Formula; Space group; System; Functional; Formation energy [eV/atom]
MgZnC; F-43m; 1 + 1 superlattice; PBEsol+D3; 0.33
VCoSiGe; Pmm2; 1 + 1 superlattice; GAM; -0.49
Ca6Mg2CN; No. 123; 2/2 superlattice; DFT-PBEsol; -0.16
TiCl2I2; No. 65; -; PET-OMat-S+D3(BJ) (machine-learned potential); -1.40